Computed values

DFT-r2SCAN predicts that Ca3Y3AgS8 (R-3m) has a shear modulus G of 39.8 GPa, a tensile modulus of 99.4 GPa, a Poisson ratio (ν) of 0.25, a density ρ of 3.56 g/cc, a bulk modulus B of 66.0 GPa and a universal anisotropy index A^U of 0.49.

DFT-r2SCAN gives Ti3Pd4In2 (C2/m) a shear modulus G of 31.4 GPa, a tensile modulus of 87.7 GPa, a Poisson ratio (ν) of 0.40, a density ρ of 8.94 g/cc, a bulk modulus B of 143 GPa and a universal anisotropy index A^U of 16.

DFT-r2SCAN gives La2Mg4AgAu (Amm2) a shear modulus G of 25.3 GPa, a tensile modulus of 65.2 GPa, a Poisson ratio (ν) of 0.29, a density ρ of 5.65 g/cc, a bulk modulus B of 51.1 GPa and a universal anisotropy index A^U of 0.74.

DFT-r2SCAN gives PtCu4Au5 (P4/mmm) a shear modulus G of 31.7 GPa, a tensile modulus of 89.4 GPa, a Poisson ratio (ν) of 0.41, a density ρ of 16 g/cc, a bulk modulus B of 168 GPa and a universal anisotropy index A^U of 4.8.

DFT-r2SCAN predicts that ordered Mg0.75Zn0.25O (Pmmm) has a shear modulus G of 116 GPa, a tensile modulus of 284 GPa, a Poisson ratio (ν) of 0.23, a density ρ of 4.47 g/cc, a bulk modulus B of 173 GPa and a universal anisotropy index A^U of 0.26.

DFT-r2SCAN predicts that La3Y2In (P-1) has a shear modulus G of 17.9 GPa, a tensile modulus of 46.2 GPa, a Poisson ratio (ν) of 0.29, a density ρ of 6.02 g/cc, a bulk modulus B of 36.1 GPa and a universal anisotropy index A^U of 0.43.

DFT-r2SCAN gives VIrSi (Pnma) a shear modulus G of 126 GPa, a tensile modulus of 315 GPa, a Poisson ratio (ν) of 0.25, a density ρ of 10.7 g/cc, a bulk modulus B of 206 GPa and a universal anisotropy index A^U of 0.12.

DFT-r2SCAN gives silver indium diphosphate (AgInP2O7) (P2_1/c) a shear modulus G of 34.0 GPa, a tensile modulus of 89.2 GPa, a Poisson ratio (ν) of 0.31, a density ρ of 4.62 g/cc, a bulk modulus B of 74.3 GPa and a universal anisotropy index A^U of 1.1. When AgInP2O7 (P21/c) is measured, the density is 4.67 g/cm³ (monoclinic, single crystal, calculated from X-ray cell).

DFT-r2SCAN predicts that ScZrFeGe2 (C2/m) has a shear modulus G of 75.6 GPa, a tensile modulus of 187 GPa, a Poisson ratio (ν) of 0.24, a density ρ of 6.48 g/cc, a bulk modulus B of 120 GPa and a universal anisotropy index A^U of 0.11.

DFT-r2SCAN predicts that SrMg5In7 (Imm2) has a shear modulus G of 18.6 GPa, a tensile modulus of 48.8 GPa, a Poisson ratio (ν) of 0.31, a density ρ of 5.20 g/cc, a bulk modulus B of 42.2 GPa and a universal anisotropy index A^U of 0.15.

DFT-r2SCAN predicts that Bi6Ti3TeO18 (P1) has a shear modulus G of 54.3 GPa, a tensile modulus of 133 GPa, a Poisson ratio (ν) of 0.22, a density ρ of 8.20 g/cc, a bulk modulus B of 77.2 GPa and a universal anisotropy index A^U of 0.66.

DFT-r2SCAN gives Sc5Cu4Ag (P4/mmm) a shear modulus G of 42.7 GPa, a tensile modulus of 111 GPa, a Poisson ratio (ν) of 0.30, a density ρ of 5.56 g/cc, a bulk modulus B of 94.6 GPa and a universal anisotropy index A^U of 0.22.

DFT-r2SCAN predicts that elpasolite K2NaYF6 has a shear modulus G of 21.1 GPa, a tensile modulus of 54.3 GPa, a Poisson ratio (ν) of 0.29, a density ρ of 3.04 g/cc, a bulk modulus B of 42.1 GPa and a universal anisotropy index A^U of 1.1.

DFT-r2SCAN predicts that CeNi9In2 (P4/mbm) has a shear modulus G of 69.5 GPa, a tensile modulus of 182 GPa, a Poisson ratio (ν) of 0.31, a density ρ of 9.22 g/cc, a bulk modulus B of 157 GPa and a universal anisotropy index A^U of 0.18.

r²SCAN+rVV10 gives Sr3Y3MgS8 (R-3m) a shear modulus G of 40.7 GPa, a tensile modulus of 101 GPa, a Poisson ratio (ν) of 0.25, a density ρ of 3.65 g/cc, a bulk modulus B of 66.8 GPa and a universal anisotropy index A^U of 0.84.

DFT-r2SCAN gives Rh2GaSn (P4/mmm) a shear modulus G of 49.7 GPa, a tensile modulus of 137 GPa, a Poisson ratio (ν) of 0.38, a density ρ of 10.7 g/cc, a bulk modulus B of 183 GPa and a universal anisotropy index A^U of 0.93.

DFT-r2SCAN predicts that CaAs2P (P-1) has a shear modulus G of 26.8 GPa, a tensile modulus of 67.7 GPa, a Poisson ratio (ν) of 0.27, a density ρ of 4.09 g/cc, a bulk modulus B of 46.8 GPa and a universal anisotropy index A^U of 3.2.

DFT-r2SCAN gives Ta4SnGeC2 (P-6m2) a shear modulus G of 94.9 GPa, a tensile modulus of 246 GPa, a Poisson ratio (ν) of 0.29, a density ρ of 13.1 g/cc, a bulk modulus B of 197 GPa and a universal anisotropy index A^U of 0.76.

DFT-r2SCAN predicts that Zr3CS3 (P2_1/m) has a shear modulus G of 67.6 GPa, a tensile modulus of 163 GPa, a Poisson ratio (ν) of 0.21, a density ρ of 4.94 g/cc, a bulk modulus B of 91.1 GPa and a universal anisotropy index A^U of 0.28.

DFT-r2SCAN predicts that Ca3In4Ge2 (P-62m) has a shear modulus G of 22.0 GPa, a tensile modulus of 57.3 GPa, a Poisson ratio (ν) of 0.30, a density ρ of 5.29 g/cc, a bulk modulus B of 47.9 GPa and a universal anisotropy index A^U of 0.14.

DFT-r2SCAN gives BaNi2Bi2 (C2/m) a shear modulus G of 24.0 GPa, a tensile modulus of 63.0 GPa, a Poisson ratio (ν) of 0.31, a density ρ of 9.05 g/cc, a bulk modulus B of 53.5 GPa and a universal anisotropy index A^U of 0.84.

DFT-r2SCAN gives Fe2PdAl2B2 (Cmmm) a shear modulus G of 110 GPa, a tensile modulus of 280 GPa, a Poisson ratio (ν) of 0.27, a density ρ of 6.60 g/cc, a bulk modulus B of 200 GPa and a universal anisotropy index A^U of 0.23.

r²SCAN+rVV10 predicts that SrNiSb (P6_3/mmc) has a shear modulus G of 31.4 GPa, a tensile modulus of 80.9 GPa, a Poisson ratio (ν) of 0.29, a density ρ of 5.95 g/cc, a bulk modulus B of 61.0 GPa and a universal anisotropy index A^U of 0.20.

DFT-r2SCAN gives La3Pd4Ge4 (Immm) a shear modulus G of 31.7 GPa, a tensile modulus of 86.2 GPa, a Poisson ratio (ν) of 0.36, a density ρ of 7.99 g/cc, a bulk modulus B of 98.0 GPa and a universal anisotropy index A^U of 0.16.